- a CuInP2S6-type monolayer of CuInP2S6, relaxed from a polar start, dipole pointing up: r2SCAN (remark: the same calculation in r2SCAN+rVV10 missed its lab check; another form is lower than the polar one) height of the mobile cation above the layer's middle 1.394 Å
- a CuInP2S6-type monolayer of CuInP2Se6, relaxed from a polar start, dipole pointing up: r²SCAN+rVV10 (remark: this method missed its lab check; another form is lower than the polar one) height of the mobile cation above the layer's middle 1.304 Å